Computed values

wurtzite InSb, applied [1-100]–[0001] shear of +3.6%
functional: r2SCAN meta-GGA
avg. NN distance r_NN: 2.829 Å
minimum first-shell coordination distance d_min of In: 2.828 Å
distance from indium to the furthest atom in its first coordination sphere: 2.847 Å

BeCdSeTe (space group No. 25), uniaxial [001] strain of +1.5%, laterally clamped
functional: r2SCAN meta-GGA
avg. NN distance r_NN: 2.459 Å
minimum first-shell coordination distance d_min of Te: 2.479 Å
distance from tellurium to the furthest atom in its first coordination sphere: 2.479 Å

AlAsO4 (space group No. 82)
functional: HSE06 hybrid DFT
remark: doubtful: two programs disagree under PBEsol
avg. NN distance r_NN: 1.687 Å
minimum first-shell coordination distance d_min of O: 1.675 Å

RuCu2 (space group Immm), on the lattice of AgCu2
functional: DFT (PBEsol)
avg. NN distance r_NN: 2.585 Å
⟨d_NN⟩ (Ru site, 12-fold coordination): 2.667 Å

Ga2SSe2 (space group No. 44)
functional: r2SCAN meta-GGA
remark: doubtful: two programs disagree under PBEsol
avg. NN distance r_NN: 2.304 Å

KRbIn2As2O (space group No. 8), applied [010]–[100] shear of +0.75%
functional: HSE06 hybrid DFT
avg. NN distance r_NN: 2.525 Å
minimum first-shell coordination distance d_min of K: 2.945 Å
distance from potassium to the furthest atom in its first coordination sphere: 2.946 Å

ordered RbNaSe0.5Te0.5 (space group No. 99), keeping the K2Na2SeTe lattice
functional: r2SCAN meta-GGA
avg. NN distance r_NN: 3.133 Å
average distance from the Rb site to the atoms in its nearest-neighbour shell: 3.755 Å

PtTe (platinum telluride) (space group No. 166), uniaxial [1-100] strain of +2.4%, laterally clamped
functional: r2SCAN+D3(BJ)
avg. NN distance r_NN: 2.610 Å
minimum first-shell coordination distance d_min of Pt: 2.610 Å
distance from platinum to the furthest atom in its first coordination sphere: 2.745 Å

BaCdGe (barium cadmium germanide) (space group No. 194), keeping the BaAuGe lattice
functional: r2SCAN meta-GGA
avg. NN distance r_NN: 2.903 Å
⟨d_NN⟩ (Cd site, 3-fold coordination): 2.573 Å

Ga4Al2BAs7 (space group No. 160), keeping the Ga4Al2BP7 lattice
functional: r2SCAN meta-GGA
avg. NN distance r_NN: 2.284 Å
average distance from the As site to the atoms in its nearest-neighbour shell: 2.316 Å

Mg2BN2Cl (space group No. 15), keeping the Mg2BN2Br lattice
functional: HSE06 hybrid DFT
avg. NN distance r_NN: 1.781 Å
⟨d_NN⟩ (Cl site, 2-fold coordination): 2.511 Å

Rb2MgSiSe4 (space group No. 121), keeping the Rb2MgSiS4 lattice
functional: HSE06 hybrid DFT
avg. NN distance r_NN: 2.547 Å
average distance from the Se site to the atoms in its nearest-neighbour shell: 2.282 Å

Si3C (space group No. 186), keeping the Ge3C lattice
functional: r2SCAN meta-GGA
avg. NN distance r_NN: 2.117 Å
average distance from the Si site to the atoms in its nearest-neighbour shell: 2.239 Å

La-Ni-Zn compound La2NiZn (space group No. 225), keeping the Y2NiZn lattice
functional: r2SCAN meta-GGA
avg. NN distance r_NN: 3.001 Å
⟨d_NN⟩ (La site, 8-fold coordination): 3.001 Å

Ti-W-Cu compound Ti4WCu3 (space group No. 123), keeping the Ti4WZn3 lattice
functional: r2SCAN meta-GGA
avg. NN distance r_NN: 2.715 Å
⟨d_NN⟩ (Cu site, 14-fold coordination): 2.905 Å

MgSiO3 (space group No. 148), keeping the MgGeO3 lattice
functional: DFT (PBEsol)
avg. NN distance r_NN: 1.881 Å
⟨d_NN⟩ (Si site, 6-fold coordination): 1.854 Å

Sc2SnP (space group Cmcm), on the lattice of Sc2GaP
functional: r2SCAN meta-GGA
avg. NN distance r_NN: 2.564 Å
⟨d_NN⟩ (Sn site, 9-fold coordination): 2.896 Å

ordered In0.6Al0.4As0.2Sb0.8 (space group No. 160), +2% biaxial strain parallel to (10-10), zero out-of-plane strain
functional: DFT (PBEsol)
avg. NN distance r_NN: 2.704 Å
minimum first-shell coordination distance d_min of Al: 2.489 Å
distance from aluminum to the furthest atom in its first coordination sphere: 2.743 Å

GaBNP (space group No. 156), -3.6% biaxial strain parallel to (0001), zero out-of-plane strain
functional: DFT (PBEsol)
avg. NN distance r_NN: 1.739 Å
minimum first-shell coordination distance d_min of N: 1.561 Å
distance from nitrogen to the furthest atom in its first coordination sphere: 1.561 Å

InGa3P2Sb2 (space group R3m), on the lattice of InGa3As2Sb2
functional: r2SCAN meta-GGA
avg. NN distance r_NN: 2.529 Å
⟨d_NN⟩ (P site, 4-fold coordination): 2.510 Å

wurtzite SiC, uniaxial [11-20] strain of +1%, laterally clamped
functional: r2SCAN meta-GGA
avg. NN distance r_NN: 1.886 Å
minimum first-shell coordination distance d_min of Si: 1.886 Å
distance from silicon to the furthest atom in its first coordination sphere: 1.899 Å

ordered GaP0.5Sb0.5 (space group No. 122), keeping the In2PSb lattice
functional: r2SCAN meta-GGA
avg. NN distance r_NN: 2.637 Å
⟨d_NN⟩ (Ga site, 4-fold coordination): 2.699 Å

Cr2InB (chromium indium boride) (space group No. 194), keeping the Cr2AlB lattice
functional: r2SCAN meta-GGA
avg. NN distance r_NN: 2.140 Å
⟨d_NN⟩ (In site, 12-fold coordination): 2.774 Å

Hf-Rh-Au compound Hf2RhAu (space group No. 123), keeping the Hf2RhZn lattice
functional: r2SCAN meta-GGA
avg. NN distance r_NN: 2.809 Å
⟨d_NN⟩ (Au site, 14-fold coordination): 3.046 Å

La-Mg-Zn compound LaMg2Zn2 (space group No. 139), keeping the SrMg2Zn2 lattice
functional: r2SCAN meta-GGA
avg. NN distance r_NN: 2.820 Å
⟨d_NN⟩ (La site, 16-fold coordination): 3.573 Å

NaCeS2 (sodium cerium sulfide) (space group No. 166), keeping the NaCeSe2 lattice
functional: DFT (PBEsol)
avg. NN distance r_NN: 2.931 Å
⟨d_NN⟩ (S site, 6-fold coordination): 2.992 Å

ordered Cs1.5K0.5LiP (space group No. 6), applied [001]–[010] shear of +3.38%
functional: r2SCAN meta-GGA
avg. NN distance r_NN: 2.992 Å
minimum first-shell coordination distance d_min of Cs: 3.578 Å
distance from cesium to the furthest atom in its first coordination sphere: 4.637 Å

A15 V3Au (space group No. 223), keeping the V3Ga lattice
functional: r2SCAN meta-GGA
avg. NN distance r_NN: 2.447 Å
⟨d_NN⟩ (Au site, 12-fold coordination): 2.657 Å

AgAsSe (space group No. 164), keeping the CuAsSe lattice
functional: r2SCAN meta-GGA
avg. NN distance r_NN: 2.343 Å
⟨d_NN⟩ (Ag site, 4-fold coordination): 2.407 Å

Hf5ZrO6 (hafnium zirconium oxide) (space group No. 174), applied [1-100]–[0001] shear of +3%
functional: r2SCAN meta-GGA
avg. NN distance r_NN: 2.150 Å
minimum first-shell coordination distance d_min of Zr: 2.232 Å
distance from zirconium to the furthest atom in its first coordination sphere: 2.297 Å

stannite-type Cu2ZnGeS4, uniaxial [001] strain of +2.4%, laterally clamped
functional: HSE06 hybrid DFT
avg. NN distance r_NN: 2.290 Å
minimum first-shell coordination distance d_min of S: 2.254 Å
distance from sulfur to the furthest atom in its first coordination sphere: 2.381 Å

CaRuNiSi2 (calcium ruthenium nickel silicide) (space group No. 119), keeping the CaRuPtSi2 lattice
functional: r2SCAN meta-GGA
avg. NN distance r_NN: 2.534 Å
⟨d_NN⟩ (Ni site, 4-fold coordination): 2.372 Å